SrCaZn2Si2(11-20) [P-3m1], film thickness 10.5 Å by PBEsol => surface formation energy 1.12 J/m²
SrAu2Zn2 [I4/mmm], Cd substituting for Zn, 25% Cd by HSE06 => N(E) within ~0.4 eV of E_F 0.356 states/eV per atom
Hf2Ni4ZnGa, (10-10)-oriented film, t ≈ 10 Å, outermost Ni atoms replaced with Pd by PBEsol => E_vac − E_F 4.02 eV
perovskite InCrO3(100), film thickness 10.7 Å by r2SCAN (remark: not the ground state) => ionization potential 5.24 eV
NiCu5(010) [Amm2], film thickness 7.5 Å by LDA => E_vac − E_F 4.75 eV
Hf3ZrBi2P2 [P3m1] by PBEsol => N(E) within ~0.4 eV of E_F 0.321 states/eV per atom
NbRuP(010) [Pnma], film thickness 7.4 Å by r2SCAN+SOC => N(E) within ~0.2 eV of E_F 0.639 states/eV per atom
CsAlSe2 [Ama2], point defect Pb_Al, on 1 of 8 sublattice sites by r2SCAN+rVV10 => net spin magnetisation per cell 1 μB, largest local magnetic moment (spin contribution) 0.213 μB